DFT results

r²SCAN+D3(BJ)-ATM predicts that Al2Ga2SiO8 [C2/m] has a conduction-band effective mass of 0.40 m0.
SCAN+rVV10 predicts that AgInSnTe4 [I-4] has a conduction-band effective mass of 0.08 m0.
N12 gives ScPS2Se2 [C2] a conduction-band effective mass of 1.14 m0.
r²SCAN+D3(BJ)-ATM gives HgB2C8N8 [P-3m1] a conduction-band effective mass of 1.35 m0.